Simulation summary

Formula	Symmetry	Case	Method	Result	observed
tetragonal silver indium diselenide	-	on the r2SCAN+rVV10 structure	G0W0@HSE06	computed direct gap Eg^dir 1.37 eV	band gap = 1.24 eV (chalcopyrite)
La6 N4 P1	Cmcm	-	DFT (r2SCAN)	energy above the convex hull 8 meV per atom; crystal binding energy relative to isolated atoms 5.65 eV/atom; density of states at the Fermi level 0.28 per eV per atom; band value of the electronic specific heat coefficient 7.4 mJ/(mol K²); mass density 6.57 g/cc	-
Ba(OH)I	Pnma	I on O's site, in the growth that favours it most	r2SCAN+rVV10 with HSE06 band edges	formation energy at the VBM for charge state +1 0.66 eV	-
K1 Pt2 S3	R-3m	-	DFT (r2SCAN)	root-mean-square displacement of K along one axis at 298 K 0.182 angstrom; root-mean-square displacement of Pt along one axis at 298 K 0.102 angstrom; root-mean-square displacement of S along one axis at 298 K 0.111 angstrom	-
Ir1 Pd1 Sn2	Pmc21	-	DFT (r2SCAN)	EFG tensor eigenvalue Vzz for Ir -17.0 ×10²¹ V/m²; iridium electric field gradient (EFG) asymmetry parameter 0.34; abs(CQ) for Ir 335 MHz; Ir NQR frequency ν_NQR (highest line) 170 MHz	-
Zr3Sn2Se8	C2/m	Sn vacancy	hybrid DFT (HSE06)	ε(0/2-) − Ev 0.22 eV; Ec − ε(0/2-) 0.68 eV	-
Bi12GeO20	I23	Sn on Bi's site	r2SCAN with HSE06 band edges	zero-phonon line (ZPL) for hole capture at q = -1 1.82 eV	-
tetragonal garnet calcium metagermanate	-	Sb dopant on a Ge site, site 8d at 0 0 0.5, in the growth that favours it most	r2SCAN with HSE06 band edges	formation energy with the Fermi level at midgap -0.32 eV	-
Ag4 Ga4 Mg1	C2/m	-	DFT (r2SCAN)	bulk-to-shear modulus ratio 5.05; longitudinal acoustic velocity 3.38 km/s; shear-wave speed cs 1.34 km/s; average sound velocity 1.52 km/s	-
Co2 Ni1 Pd6	Fmmm	-	r2SCAN + SOC	local orbital moment on Co for spin quantisation along the a axis 0.083 Bohr magnetons; local orbital moment on Ni for spin quantisation along the a axis 0.075 Bohr magnetons	-
MgMnSnF6	P312	-	r2SCAN + SOC	Mn orbital moment for magnetization along the c axis 0.002 Bohr magnetons; orbital moment μL of Mn with magnetisation parallel to [1 −1 0] 0.002 Bohr magnetons	-
Fe1 Pd3 Pt2	Cmmm	-	r2SCAN + SOC	Fe orbital moment for magnetization along the c axis 0.063 Bohr magnetons; Pt orbital moment for magnetization along the c axis 0.095 Bohr magnetons; local orbital moment on Fe for spin quantisation along the a axis 0.088 Bohr magnetons; local orbital moment on Pt for spin quantisation along the a axis 0.107 Bohr magnetons	-